DFT results

monoclinic HgPt3S4 (P2/m) by r²SCAN → bulk modulus 85 GPa
MgZr2N3 (Immm) by r²SCAN → bulk modulus 225 GPa
tetragonal Mo4Ni3Ga2 (I4/mmm) by GGA-PBE → bulk modulus 190 GPa
Sc2ThS4 (C2/m) by r²SCAN → bulk modulus 73 GPa
cubic LiRhBe4 (F-43m) by GGA-PBE → bulk modulus 125 GPa
ScAuBe (P63/mmc), no spin by r²SCAN → bulk modulus 111 GPa
monoclinic MnFeO3(OH) (C2/m) by r2SCAN+rVV10 → bulk modulus 200 GPa
orthorhombic GdCuZn (Pnma) by GGA-PBE → bulk modulus 69 GPa
cubic MgPdPtCu (F-43m) by r²SCAN → bulk modulus 153 GPa
cubic Li2AuBi (F-43m) by r2SCAN+rVV10 → bulk modulus 56 GPa
BiOsSe (P21/c) by r2SCAN+rVV10 → bulk modulus 137 GPa
tetragonal CdSb2 (I4122) by r2SCAN+rVV10 → bulk modulus 36 GPa